DFT results

At the r2SCAN+SOC level, Ir4Rh4Zn4AlIn3 (P-43m) (remark: doubtful: it includes the strain energy of another functional's geometry) shows a mixing enthalpy with respect to P-43m IrRhZnAl and P-43m IrRhZnIn of 32.78 meV per atom.